Calculations on the gas-phase dissociation Si(NEt2) → Si + NEt2 with r2SCAN-D4//ωB97X-D3(BJ) (remark: not checked against measurements) yield a dissociation energy at 0 K of 3.74 eV.

With ωB97M-V//PBE0-D3(BJ), we obtain for the gas-phase reaction B(nPr)Cl2 → BHCl2 + propene (remark: this method missed its lab check) a H_TS − H_reactants at 298 K, single step of 155.6 kJ mol⁻¹, a ΔG‡ (298 K, 1 bar), one step of 159 kJ mol⁻¹, a ΔG‡ (500 K, 1 bar), one step of 160 kJ mol⁻¹ and a ΔG‡ (700 K, 1 bar), one step of 161 kJ mol⁻¹.